Relaxed structures from a DFT study of O on S's site next to Ti on Mo's site in MoS2 (P63/mmc); 2H polytype, at the measured lattice

They can include metastable forms, forms that only their symmetry keeps from distorting, and reference structures, such as a clean host or a free molecule. Many lattices were held, and may come from another functional. Learned potentials proposed many of the starting structures, and made any amorphous part.

A supercell with the defect (39 Mo, 1 O, 79 S and 1 Ti atoms, charge -2), relaxed in r2SCAN:
120
Lattice="12.676 0 0 1.5845 -2.7444 -12.324 1.5845 13.7222 0" pbc="T T T"
S 3.141 -1.791 -10.791
S 6.329 -1.83 -10.805
S 9.511 -1.829 -10.805
S 12.699 -1.791 -10.792
S 4.688 0.914 -10.786
S 7.92 0.907 -10.805
S 11.153 0.914 -10.786
S 3.138 3.612 -10.794
S 6.327 3.65 -10.813
S 9.513 3.649 -10.812
S 12.702 3.611 -10.794
S 4.745 6.394 -10.813
S 7.922 6.397 -10.816
S 11.095 6.39 -10.813
S 14.256 6.392 -10.804
S 6.334 9.149 -10.814
S 9.506 9.144 -10.81
S 12.675 9.148 -10.812
S 3.165 9.153 -10.809
O 14.258 0.921 -10.264
Mo 7.92 -0.927 -9.253
Mo 6.324 1.829 -9.257
Mo 9.517 1.828 -9.257
Mo 4.745 4.564 -9.258
Mo 7.92 4.568 -9.263
Mo 11.096 4.562 -9.257
Mo 3.165 7.316 -9.258
Mo 6.338 7.313 -9.263
Mo 9.507 7.308 -9.261
Mo 12.67 7.315 -9.257
Mo 4.752 10.054 -9.258
Mo 7.92 10.056 -9.256
Mo 11.09 10.058 -9.255
Mo 14.257 10.055 -9.257
Mo 4.757 -0.911 -9.242
Mo 11.083 -0.911 -9.242
Ti 1.582 -0.816 -9.228
Mo 3.102 1.807 -9.2
Mo 12.739 1.806 -9.2
Mo 14.258 4.567 -9.241
S 4.739 0.924 -7.694
S 7.92 0.913 -7.709
S 11.101 0.923 -7.695
S 3.173 3.653 -7.688
S 6.335 3.656 -7.708
S 9.505 3.655 -7.708
S 12.668 3.652 -7.687
S 4.751 6.399 -7.709
S 7.92 6.397 -7.709
S 11.089 6.394 -7.705
S 14.257 6.408 -7.699
S 6.334 9.142 -7.704
S 9.505 9.138 -7.705
S 12.675 9.146 -7.702
S 3.167 9.151 -7.709
S 4.737 11.895 -7.703
S 7.921 11.884 -7.695
S 11.087 11.886 -7.694
S 14.273 11.896 -7.702
S 1.582 0.925 -7.547
S 1.585 -0.914 -4.633
S 4.753 -0.911 -4.635
S 7.925 -0.911 -4.635
S 11.095 -0.911 -4.635
S 3.171 1.831 -4.63
S 6.339 1.831 -4.633
S 9.509 1.831 -4.633
S 12.676 1.829 -4.632
S 1.587 4.573 -4.635
S 4.754 4.574 -4.633
S 7.924 4.574 -4.634
S 11.093 4.574 -4.635
S 3.17 7.318 -4.636
S 6.339 7.319 -4.636
S 9.509 7.319 -4.636
S 12.678 7.318 -4.635
S 4.754 10.066 -4.637
S 7.924 10.065 -4.637
S 11.094 10.065 -4.637
S 14.262 10.066 -4.636
Mo 1.585 0.917 -3.076
Mo 4.754 0.917 -3.076
Mo 7.925 0.918 -3.077
Mo 11.093 0.917 -3.075
Mo 3.17 3.66 -3.076
Mo 6.34 3.661 -3.078
Mo 9.51 3.661 -3.077
Mo 12.677 3.659 -3.08
Mo 1.586 6.403 -3.079
Mo 4.754 6.405 -3.08
Mo 7.924 6.405 -3.081
Mo 11.094 6.404 -3.079
Mo 3.17 9.149 -3.081
Mo 9.509 9.15 -3.082
Mo 12.678 9.149 -3.081
Mo 6.339 9.15 -3.082
Mo 4.754 11.895 -3.079
Mo 7.924 11.895 -3.081
Mo 11.094 11.895 -3.08
Mo 14.262 11.894 -3.079
S 3.168 1.832 -1.519
S 6.34 1.832 -1.522
S 9.509 1.832 -1.52
S 12.678 1.835 -1.519
S 1.582 4.574 -1.521
S 4.754 4.576 -1.522
S 7.925 4.576 -1.523
S 11.097 4.574 -1.522
S 3.169 7.32 -1.525
S 6.339 7.321 -1.526
S 9.509 7.32 -1.526
S 12.677 7.319 -1.524
S 1.586 10.064 -1.524
S 4.755 10.064 -1.526
S 7.924 10.065 -1.528
S 11.094 10.065 -1.526
S 3.17 12.81 -1.521
S 6.34 12.808 -1.523
S 9.509 12.809 -1.525
S 12.678 12.809 -1.522
